Simulation summary

tau-Ti3Co20B6 was studied in DFT (r2SCAN), where its energy of formation equals -0.27 eV per atom.
rubidium chromium bromide (Rb2CrBr6) (Fm-3m) was studied in r²SCAN+U+rVV10, where its energy of formation equals -1.32 eV per atom.
Zr6P5 (C2/m) was studied in DFT (r2SCAN), where its energy of formation equals -1.42 eV per atom.
Mn3Co4Ga intermetallic (I4/mmm) was studied in DFT (r2SCAN), where its energy of formation equals -0.16 eV per atom.
Within r²SCAN+rVV10, francium sodium plutonium chloride (Fr2NaPuCl6) (Fm-3m) is found to have an energy of formation of -2.41 eV per atom.
K3Lu2As3 (P21/m) was studied in r²SCAN+rVV10, where its energy of formation equals -0.96 eV per atom.
Within DFT (r2SCAN), TbAuSn intermetallic (P63mc) is found to have an energy of formation of -0.93 eV per atom.
YHfPd4Al2 intermetallic (P-6m2) was studied in DFT (r2SCAN), where its energy of formation equals -0.89 eV per atom.
Within DFT (r2SCAN), Ca2Cu3 (Immm) is found to have an energy of formation of -0.10 eV per atom.
Within r²SCAN+U, potassium actinium neptunium oxide (K4AcNp3O12) (C2/m) is found to have an energy of formation of -2.91 eV per atom.
ordered Sr0.8125Ca0.1875 (Amm2) was studied in DFT (r2SCAN), where its energy of formation equals 0.01 eV per atom.
Fr6H5Br (C2/m) was studied in r²SCAN+rVV10, where its energy of formation equals -0.49 eV per atom.
WOI3 (P42/mnm) was studied in r²SCAN+U+rVV10, where its energy of formation equals -0.70 eV per atom.
sodium manganese neptunium sulfide (Na3MnNp3S8) (R-3m) was studied in DFT (r2SCAN), where its energy of formation equals -1.70 eV per atom.
Li2BeI4 (I-42m) was studied in r²SCAN+rVV10, where its energy of formation equals -1.05 eV per atom.
Within DFT (r2SCAN), ScHf2Rh2 intermetallic (Cmcm) is found to have an energy of formation of -0.76 eV per atom.
yttrium iridium platinum carbide (Y2IrPtC) (P4/mmm) was studied in DFT (r2SCAN), where its energy of formation equals -0.85 eV per atom.
Cs2NiVSe4 (C2/c) was studied in r²SCAN+rVV10, where its energy of formation equals -1.08 eV per atom.
Within DFT (r2SCAN), Zr3Pd4As4 (Pm) is found to have an energy of formation of -0.93 eV per atom.
Tl2Ta2O7 (Fd-3m) was studied in DFT (r2SCAN), where its energy of formation equals -2.27 eV per atom.
Within DFT (r2SCAN), Sc2NiPt intermetallic (P4/mmm) is found to have an energy of formation of -0.89 eV per atom.
Within DFT (r2SCAN), lithium rhodium platinum silicide (LiRhPtSi) (F-43m) is found to have an energy of formation of -0.86 eV per atom.
Within DFT (r2SCAN), HgB4O6F2 (P-1) is found to have an energy of formation of -2.35 eV per atom.
rubidium lithium lead chloride (RbLiPbCl4) (P21/m) was studied in r²SCAN+rVV10, where its energy of formation equals -1.87 eV per atom.